{"formula": "ordered Mg0.125Zn0.875Se", "sg": "#216", "case": "rhodium at the magnesium position (Rh(Mg)), an ordered alloy, in the growth that favours it most, with chemical potentials relative to the elements of -0.02 eV for Rh and -2.1 eV for Mg", "xc": "r2SCAN with HSE06 band edges", "remark": "the defect may not keep this charge in a larger cell; not checked against measurements", "formation energy with Fermi level at valence band top (charge +3) [eV]": 0.89}
{"formula": "clean Ta(110)", "case": "Mo atom (bonded to 6 C, and to 2 Ta of the surface) of intact adsorbed Mo(CO)6, coverage 0.81 per nm²", "xc": "RPBE ΔSCF on r2SCAN+rVV10 geometries", "remark": "its lab check passed, but had no case like this; its calibration, in a metal, may not carry over; less sure for a transition metal in a compound", "core-level Mo 3d5/2 binding energy (from the Fermi level, calibrated to one measured line) [eV]": 228.09}
{"formula": "amorphous SiO2 on β-Ga2O3(-201)", "case": "O atom (bonded to 1 H at 0.96 Å and 3 Ga at 1.98 to 2.14 Å; bonded to the added H; 1.3 Å into the β-Ga2O3 from the interface) at interstitial H (charge +1; 0.3 Å into the β-Ga2O3 from the interface) in a stack", "xc": "PBEsol ΔSCF on HSE06 geometries", "remark": "atoms' shifts narrowly missed their lab check; one small model of the interface; a lower structure may be missing", "core-level O 1s binding-energy shift (relative to the same atom without the defect) [eV]": 2.94, "initial-state part of the O 1s shift (relative to the same atom without the defect) [eV]": 2.27, "final-state (screening) part of the O 1s shift (relative to the same atom without the defect) [eV]": 0.67}
{"formula": "F-covered monoclinic HfO2(-111), 18.3 F atoms/nm²", "case": "reaction Hf* + 4 F* + Htfac(g) → Hf vacancy + HfF3(tfac)(g) + HF(g) (tfac = trifluoroacetylacetonate) at a top Hf atom (originally bonded to 6 F; already out on the surface, 6.3 Å from its lattice site), in a rebuilt form of the surface, 1.31 nm² cell", "xc": "r2SCAN+rVV10", "remark": "this method missed its lab check on which materials etch; the surface has many rebuilt forms, and lower ones may exist; the surface is metastable, as it has a lower form", "overall reaction energy per atom removed [eV]": 2.41}
{"formula": "ordered Ga0.25Al0.75P", "sg": "#215", "case": "nitrogen at the phosphorus position (N(P)), an ordered alloy", "xc": "HSE06", "only stable charge [e]": 0.00}
{"formula": "HCOOH(ads) → HCO(ads) + OH(ads) on F-covered Mo(321), initial F coverage 10.8 atoms nm⁻²", "case": "1.11 nm² cell", "xc": "RPBE//rev-vdW-DF2", "remark": "not checked against measurements; the layer rearranges into a higher form than its reference, and a lower one may exist", "reaction energy (each species adsorbed separately) [eV]": -0.41}
{"formula": "amorphous indium gallium zinc oxide with an atomic ratio of In:Ga:Zn = 1:3:6", "case": "O atom (bonded to 1 Ga and 2 Zn; 3.69 Å from the defect) at interstitial H (charge +1; as a hydroxyl; nearest metals Ga at 2.5 Å, Zn at 2.6 Å, In at 3.0 Å, Zn at 3.0 Å and Zn at 3.1 Å)", "xc": "LAK on r2SCAN geometries", "remark": "such values missed their lab check; a learned potential made the glass", "quadrupole coupling C_Q of ¹⁷O [MHz]": 3.17}
{"formula": "cubic yttria", "sg": "#206", "case": "bismuth at the yttrium position (Bi(Y)), on the Y site with 6 O neighbours at a mean 2.28 Å, net spin 0 μB at charge 0 and 1 μB at charge -1", "xc": "r2SCAN + one-dimensional multiphonon theory with HSE06 coupling", "remark": "one charge is never the lowest (negative U); such values missed their lab check badly, and real capture can be far faster", "direct multiphonon capture cross-section at 300 K (electron capture at charge 0) [cm²]": 1.1e-15}
{"formula": "SiCl2SiCl3 on the Si-terminated (110) surface of Mo5Si3", "xc": "optB88-vdW//rev-vdW-DF2", "remark": "the same calculation in rev-vdW-DF2 missed its lab check", "formation energy (against HCl(g), SiH4(g) and H2(g)) [eV]": -5.87}
{"formula": "amorphous In-Zn oxide (In:Zn = 1:5)", "case": "O atom (neighbours Zn at 1.94 Å (which has 4 O), Zn at 1.95 Å (4 O), In at 2.11 Å (5 O); 3.9 Å from the defect) at an O vacancy (charge 0; the missing O was bonded to 1 In and 3 Zn; nearest metals Zn at 1.6 Å, Zn at 2.1 Å, Zn at 2.3 Å, In at 2.6 Å and Zn at 3.3 Å)", "xc": "r2SCAN ΔSCF", "remark": "not checked against measurements; a learned potential made the glass", "core-level O 1s binding-energy shift (relative to its element's mean in the defect-free film) [eV]": -0.66}
{"formula": "a rearranged form of hydroxylated tetragonal SrTiO3(001), SrO-ended, with OH that bridge two Sr and lattice OH, after adsorbing 6.6 HCl per nm²", "case": "1.21 nm² cell", "xc": "r2SCAN+rVV10", "remark": "a rebuilt layer, which a real surface needn't reach", "mean Bader charge before the modification (lifted surface Sr bonded to 4 Cl of the added atoms) [e]": 1.63, "mean Bader charge after the modification (lifted surface Sr bonded to 4 Cl of the added atoms) [e]": 1.67, "mean length of the intact back bonds to O before the modification (lifted surface Sr bonded to 4 Cl of the added atoms) [Å]": 2.532, "mean length of the intact back bonds to O after the modification (lifted surface Sr bonded to 4 Cl of the added atoms) [Å]": 2.514}
{"formula": "reaction CH3CH2I* → CH2CH2I* + H* on Rh(111) precovered with 1.3 hfac per nm²", "case": "1.57 nm² cell, hfac: hexafluoroacetylacetonate", "xc": "harmonic transition-state theory on r2SCAN+rVV10//rev-vdW-DF2", "remark": "the same calculation in rev-vdW-DF2 missed its lab check on clean surfaces' barriers; the slab's lower magnetic state isn't used; further bonds break past the saddle", "log10 of the forward rate constant in s⁻¹ (200 °C)": 6.2, "log10 of the forward rate constant in s⁻¹ (300 °C)": 7.3, "log10 of the forward rate constant in s⁻¹ (400 °C)": 8.1}
{"formula": "dinickel silicide", "sg": "#62", "case": "unsupported nanowire of diameter 0.76 nm with its axis along [001], made, 30 atoms per repeat, as Ni20Si10", "xc": "r2SCAN", "share of the bulk's bonds lost in the ideal cut (bonds of up to 2.78 Å) [%]": 30, "share of undercoordinated atoms in the ideal cut [%]": 80}
{"formula": "H/Si(110) at a coverage of one H on every top-layer Si atom", "case": "etch step (*Si)(*SiH)2SiBr + HBr(g) → (*Si)(*SiH)SiBr2 + *SiH2 (HBr breaking the Si-Si chain bond), 1.25 nm² cell", "xc": "RPBE//r2SCAN+rVV10", "remark": "not checked against measurements", "adsorption energy before reaction (negative if bound) [eV]": 0.02, "reaction energy (from the separated reactants to the product) [eV]": 1.72}
{"formula": "t-phase HfO2 (space group P42/nmc) with 6.25 cation% Y and 3.12 cation% W", "case": "stress-free, one quasi-random Hf29Y2WO64 cell", "xc": "r2SCAN+rVV10", "remark": "the tetragonal cell is distorted, and is tetragonal only on average", "effective coordination number of Y": 7.8, "mean bond length of Y [Å]": 2.309, "effective coordination number of Hf": 6.6, "mean bond length of Hf [Å]": 2.134, "effective coordination number of W": 4.3, "mean bond length of W [Å]": 1.833}
{"formula": "solid Ba(diglyme)2(C2H12B2N)2 (C2H12B2N has SMILES [BH3-][N+]([BH3-])(C)C)", "case": "molecular crystal, space group P21/c, 4 formula units per primitive cell", "xc": "rev-vdW-DF2", "density [g/cm³]": 1.316, "lattice constant along the unique axis [Å]": 16.977}
{"formula": "IrAl", "sg": "#221", "case": "vacancy-mediated molybdenum diffusion, on Ir's site, paired with a vacancy of Ir", "xc": "optB86b-vdW on r2SCAN geometries", "remark": "the same calculation in r2SCAN missed its lab check; may not be converged with the cell's size; a structure wasn't relaxed in its final electronic state; an upper bound", "activation energy of diffusion at a fixed vacancy concentration [eV]": 4.89}
{"formula": "amorphous indium gallium zinc oxide with an atomic ratio of In:Ga:Zn = 5:1:3", "case": "In atom (bonded to 6 O; 3.49 Å from the defect) at an O vacancy (charge 0; the missing O was bonded to 1 In, 1 Ga and 1 Zn; nearest metals Ga at 1.4 Å, Zn at 1.6 Å, In at 2.1 Å, Zn at 3.3 Å and Zn at 3.4 Å)", "xc": "LAK on r2SCAN geometries", "remark": "such values missed their lab check, which had only other elements; a learned potential made the glass", "quadrupole coupling C_Q of ¹¹⁵In [MHz]": 120}
{"formula": "amorphous gallium zinc oxide with an atomic Ga:Zn ratio of 1:5", "case": "O atom (bonded to 4 Zn; 3.85 Å from the defect) at an O vacancy (charge +2; the missing O was bonded to 1 Ga and 2 Zn; nearest metals Zn at 2.0 Å, Zn at 2.7 Å, Ga at 2.7 Å, Zn at 2.8 Å and Zn at 3.0 Å)", "xc": "LAK on r2SCAN geometries", "remark": "such values missed their lab check; a learned potential made the glass; includes a lasting rearrangement of the glass", "quadrupole coupling C_Q of ¹⁷O [MHz]": 2.41}
{"formula": "atomic F on the Si/Ti-terminated C54-TiSi2(131) surface", "case": "axes a < b < c, the most weakly bound atom of an adsorbed layer of 5.4 F atoms/nm² (4 per cell), with the others left on the surface, most stable site", "xc": "rev-vdW-DF2", "height of F above the clean surface's top atoms [Å]": 1.21, "distance from F to the nearest Si [Å]": 1.74, "distance from F to the nearest other F of the layer [Å]": 2.84, "Bader charge of F [e]": -0.84}
{"formula": "α-cristobalite SiO2(101) surface with 4.9 Si-CH3 groups per nm²", "case": "F atom (bonded to C of the surface) of reacted ClF3 (split into ClF (with no bond to the surface), CH3F (with CH3 from the slab, with no bond to the surface) and F (on Si)), coverage 0.61 per nm²", "xc": "r2SCAN ΔSCF on r2SCAN+rVV10 geometries", "remark": "not checked against measurements; other products may be lower", "core-level F 1s binding-energy shift (relative to F bonded to Cl in gaseous ClF3, a mean over 3 such atoms) [eV]": -1.72, "initial-state part of the F 1s shift (relative to F bonded to Cl in gaseous ClF3, a mean over 3 such atoms) [eV]": -2.03, "final-state (screening) part of the F 1s shift (relative to F bonded to Cl in gaseous ClF3, a mean over 3 such atoms) [eV]": 0.31}
{"formula": "β-ZrF4 (100) facet", "case": "ligand transfer F* + SiCl4 → Cl* + SiFCl3, which hands Cl to a top Zr atom (originally bonded to 6 F; already with 1 Cl in place of as many F), 1.54 nm² cell", "xc": "ωB97M-V//r2SCAN+rVV10", "remark": "not checked against measurements", "adsorption energy before reaction (negative if bound) [eV]": -0.58, "reaction energy (from the separated reactants to the separated products) [eV]": -0.06, "reaction energy (from the separated reactants to the adsorbed products, before desorption) [eV]": -0.53, "desorption energy of the gaseous product [eV]": 0.47}
{"formula": "quartz-type germania", "case": "gold at the germanium position (Au(Ge))", "xc": "r2SCAN", "remark": "the spin is unsure", "local moment on the Au atom (charge +3, in its PAW sphere) [μB]": -0.02, "local moment on the Au atom (charge 0, in its PAW sphere) [μB]": 0.26}
{"formula": "clean strained Si(001)-(2×1), ε_∥ = +3.0%", "case": "neutral Sn atom on Si's site, 2.51 nm² cell", "xc": "rev-vdW-DF2//r2SCAN+rVV10", "remark": "r2SCAN+rVV10 missed its lab check", "segregation energy from the ninth atomic layer to the sixth atomic layer (negative if favourable) [eV]": -0.03}
{"formula": "rock-salt (B1) MgO in which 4 Mg are replaced by B and 2 Mg are removed, per 16 formula units", "case": "lowest arrangement found, stress-free, space group Cm, pseudocubic axes a ≤ b ≤ c, single domain at 0 K and fixed strain", "xc": "r2SCAN+rVV10 with PBEsol's Born charges and ε∞", "remark": "not checked against measurements; the rock-salt cell is partly reconstructed; r2SCAN+rVV10 misses the rise in permittivity seen in real (Be,Mg)O films", "permittivity between fields of ±1 MV/cm (along c)": 7.61, "polarization induced by 1 MV/cm (along c) [μC/cm²]": 0.59, "energy density stored at 1 MV/cm (along c) [J/cm³]": 0.29}
{"formula": "isolated H adatom on the bare GaN(10-10) surface", "xc": "transition-state theory on PBEsol with r2SCAN+rVV10's prefactor", "remark": "the same calculation in r2SCAN+rVV10 missed its lab check on barriers; the saddle lies beneath the surface", "rate per path of hopping in the second easiest direction (25 °C) [s⁻¹]": 3.9e-20, "rate per path of hopping in the second easiest direction (100 °C) [s⁻¹]": 1.4e-13, "rate per path of hopping in the second easiest direction (250 °C) [s⁻¹]": 4.3e-06, "rate per path of hopping in the second easiest direction (400 °C) [s⁻¹]": 0.062}
{"formula": "amorphous gallium zinc oxide with an atomic Ga:Zn ratio of 2:1", "case": "Ga atom (bonded to 4 O; 3.35 Å from the defect) at interstitial H (charge -1; as a hydroxyl; nearest metals Zn at 2.3 Å, Ga at 2.4 Å, Ga at 2.5 Å, Zn at 2.6 Å and Ga at 3.3 Å)", "xc": "HSE06 on r2SCAN geometries", "remark": "such values missed their lab check; a learned potential made the glass; it may ionize in a larger cell; metals trap two of the electrons", "quadrupole coupling C_Q of ⁷¹Ga [MHz]": -15.0}
{"formula": "InAlP2 (P-4m2) with Zn on 12.5% of the Al sites (1.4×10²¹ cm⁻³)", "case": "ordered alloy, periodic array of neutral dopants, at the undoped r2SCAN lattice, no spin-orbit coupling", "xc": "TASK on r2SCAN geometries", "remark": "the same calculation in HSE06 missed its lab check", "optical effective mass of the holes [m_e]": 0.658, "unscreened plasma energy [eV]": 1.69}
{"formula": "Si0.5Ge0.5(100), with OH on each dimer's Si and H on its Ge, on alternate sides of the row", "case": "Si atom (in Cl5Si2; bonded to 2 Cl and Si, and to O of the surface) of the adsorbed product of the step O-H* + Si2Cl6 → O-Si(SiCl3)Cl2* + HCl (SiCl3 = trichlorosilyl), coverage 0.82 per nm²", "xc": "HSE06 ΔSCF on r2SCAN+rVV10 geometries", "remark": "not checked against measurements; one random arrangement of the alloy; the product may have lower forms", "core-level Si 2p3/2 binding-energy shift (relative to Si bonded to 3 Cl and Si in gaseous Si2Cl6) [eV]": -1.85}
{"formula": "reaction RuCp2* → Ru(cyclo[CCHCHCHCH])(Cp)* + H* on Ru(10-15) precovered with 1.8 (Cp) per nm²", "case": "1.69 nm² cell", "xc": "r2SCAN+rVV10//rev-vdW-DF2", "remark": "the same calculation in rev-vdW-DF2 missed its lab check on clean surfaces' barriers; it binds differently on the clean surface", "energy of the transition state less that on the clean surface, both relative to the gas [eV]": 1.15}
{"formula": "product complex (PC) for Ir(CH3O)F5 + CH3OH → Ir(CH3O)2F4 + HF (protolysis, gas phase)", "case": "quartet", "xc": "ωB97X-D3(BJ)", "entropy at 298 K and 1 bar relative to the separated reactants [J/(mol K)]": -145.8, "total Hirshfeld charge on the first reactant's atoms [e]": -0.28, "net spin population on the first reactant's atoms": 2.38}
{"formula": "InGaZnO4 (R3m) with Br on 2.78% of the O sites (1.4×10²¹ cm⁻³)", "case": "crystal with Ga and Zn in separate layers, periodic array of neutral dopants, site beside 1 Ga and 3 Zn, at the undoped r2SCAN lattice, site symmetry m, no spin-orbit coupling", "xc": "r2SCAN", "remark": "not checked against measurements", "shift of the valence band edge on doping (aligned at the host's cores) [eV]": -0.164, "spectral weight kept by the valence band edge [%]": 83, "share of the valence band edge on Br [%]": 3.4, "shift of the conduction band edge on doping (aligned at the host's cores) [eV]": -0.016, "spectral weight kept by the conduction band edge [%]": 97, "share of the conduction band edge on Br [%]": 0.8}